Computed values

low-density a-InGaZnO4 model with ρ = 4.75 g·cm⁻³, O atom (bonded to 2 Ga and 1 Zn; 2.78 Å from the defect) at interstitial H (charge +1; as a hydroxyl; nearest metals Zn at 2.4 Å, Ga at 2.5 Å, Ga at 2.6 Å, In at 2.8 Å and In at 3.0 Å) | HSE06 on r²SCAN geometries (remark: such values missed their lab check; a learned potential made the glass; includes a lasting rearrangement of the glass) | nuclear quadrupole coupling constant C_Q of ¹⁷O: 5.38 MHz